DFT results

1. GePb2Si5 (Cmm2), +1.6% uniaxial strain along [001]: PBE E(ε) − E(0) 1.436 meV atom⁻¹, uniaxial stress (+ tensile, − compressive) 1.147 GPa
2. HfSnS4 (Imma), -0.75% biaxial strain in the (010) plane: MACE-MPA-0 (machine-learned potential) E(ε) − E(0) 0.776 meV atom⁻¹, average in-plane normal stress (+ tensile, − compressive) -0.698 GPa
3. GeO8TiZr2 (Cm), -3.6% biaxial strain in the (010) plane: PBEsol E(ε) − E(0) 38.69 meV atom⁻¹, average in-plane normal stress (+ tensile, − compressive) -13.67 GPa
4. AsGa3PSb (Imm2), -1.2% uniaxial strain along [001]: PBEsol E(ε) − E(0) 0.826 meV atom⁻¹, uniaxial stress (+ tensile, − compressive) -0.870 GPa
5. Al4Sb3As (Amm2), +1.6% biaxial strain in the (001) plane: PBEsol E(ε) − E(0) 3.614 meV atom⁻¹, average in-plane normal stress (+ tensile, − compressive) 1.308 GPa
6. PbSeSnTe (P4/mmm), +3% uniaxial strain along [001], other dimensions held: PBEsol E(ε) − E(0) 9.758 meV atom⁻¹, uniaxial stress (+ tensile, − compressive) 3.292 GPa
7. GaAl2P3 (I-4m2), +2% biaxial strain in the (100) plane, other dimensions held: GFN1-xTB (tight binding) E(ε) − E(0) 8.676 meV atom⁻¹, average in-plane normal stress (+ tensile, − compressive) 3.056 GPa
8. rock-salt BaTe (Fm-3m), +3.6% uniaxial strain along [001]: PBEsol E(ε) − E(0) 10.80 meV atom⁻¹, uniaxial stress (+ tensile, − compressive) 2.180 GPa
9. BiFe2O6Ru (R3), +1.8% shear strain between [0001] and [1-100]: CHGNet 0.3.0 (machine-learned potential) E(ε) − E(0) 0.381 meV atom⁻¹, σ_shear 0.532 GPa
10. MoS8W3 (P-6m2), +4.5% biaxial strain in the (0001) plane: GFN1-xTB (tight binding) E(ε) − E(0) 44.99 meV atom⁻¹, average in-plane normal stress (+ tensile, − compressive) 8.723 GPa
11. IrMoRu5W (Amm2), +3.6% shear strain between [100] and [001]: PET-OMat-S (machine-learned potential) E(ε) − E(0) 7.956 meV atom⁻¹, σ_shear 5.032 GPa
12. HfTi3O8 (Cmmm), -1% biaxial strain in the (001) plane: PBEsol E(ε) − E(0) 2.811 meV atom⁻¹, average in-plane normal stress (+ tensile, − compressive) -3.852 GPa